crystal, system, method, remark, "min(apc, bpc, cpc) [Å]", intermediate edge length of the pseudocubic cell [Å], length of the longest pseudocubic cell edge [Å]
antipolar Pbca ZrO2 co-doped with 3.12% La and 3.12% Sc on the cation sublattice and charge-compensated by 1.56% vacancies on the O sublattice, "unstressed, disorder represented by a single Zr30LaScO63 quasirandom cell", DFT (PBEsol), not checked against measurements, 5.030, 5.095, 5.255
tetragonal (P42/nmc) ZrO2 with Al on 3.12% of the cation sites and H on 1.56% of the anion sites, "stress-free, one quasi-random Zr31AlO63H cell", DFT-LDA, not checked against measurements, 5.023, 5.023, 5.092
"magnesium and tungsten co-doped o-HfO2 (Pbcn), dopant contents 6.25% Mg and 6.25% W of cation sites", "unstressed, disorder represented by a single Hf28Mg2W2O64 quasirandom cell", r2SCAN meta-GGA, not checked against measurements, 4.878, 5.206, 5.735
antipolar orthorhombic (Pbca) ZrO2 with Ti on 12.5% of the cation sites, "clamped to the polar phase's (111) plane at 0% biaxial strain, in its own lowest orientation, one quasi-random Zr28Ti4O64 cell", r2SCAN meta-GGA, not checked against measurements, 5.010, 5.069, 5.257
"monoclinic HfO2 of space group P21/c doped with Al (3.12% of cation sites) and Y (3.12% of cation sites), compensated by vacancies on 1.56% of O sites", "unstressed, disorder represented by a single Hf30AlYO63 quasirandom cell", DFT (PBEsol), not checked against measurements, 5.107, 5.171, 5.262
"Y,F-codoped t-Hf0.5Zr0.5O2 (P42/nmc) with 12.5% Y on the cation sublattice and 6.25% F on the anion sublattice", "unstressed, disorder represented by a single Hf14Zr14Y4O60F4 quasirandom cell", DFT (PBEsol), not checked against measurements; the tetragonal cell has distorted in this method, 5.095, 5.127, 5.238
"ZrO2 + 3.12 at.% Sr + 6.25 at.% Nb (cation basis), orthorhombic Pbca, antipolar", "unstressed, disorder represented by a single Zr29Nb2SrO64 quasirandom cell", r²SCAN+rVV10, not checked against measurements, 5.037, 5.092, 5.264
"yttrium and vanadium co-doped o-HfO2 (Pbcn), dopant contents 3.12% Y and 3.12% V of cation sites", "unstressed, disorder represented by a single Hf30YVO64 quasirandom cell", r2SCAN meta-GGA, not checked against measurements, 4.906, 5.213, 5.738
"ZrO2 + 6.25 at.% Ga + 6.25 at.% V (cation basis), orthorhombic Pbca, antipolar", "unstressed, disorder represented by a single Zr28Ga2V2O64 quasirandom cell", DFT-LDA, not checked against measurements, 4.944, 5.004, 5.168
"ZrO2 + 9.38 at.% Y + 9.38 at.% V (cation basis), orthorhombic Pbca, antipolar", "unstressed, disorder represented by a single Zr26Y3V3O64 quasirandom cell", r²SCAN+rVV10, not checked against measurements, 5.021, 5.083, 5.249
Sr-doped antipolar orthorhombic Pbca Hf0.5Zr0.5O2 with 3.12% Sr on the cation sites and 1.56% charge-compensating O vacancies on the O sites, "epitaxially strained to the (111) plane of the polar phase at +1% biaxial strain, in its own lowest-energy orientation, single Zr16Hf15SrO63 SQS", DFT (PBEsol), not checked against measurements, 5.051, 5.104, 5.272
"Ca-doped t-HfO2 (P42/nmc) with 3.12% cation substitution, 1.56% charge-compensating and 3.12% uncompensated O vacancies per O site", "unstressed, disorder represented by a single Hf31CaO61 quasirandom cell", DFT-LDA, "not checked against measurements; the tetragonal cell is distorted, and is tetragonal only on average", 5.014, 5.022, 5.091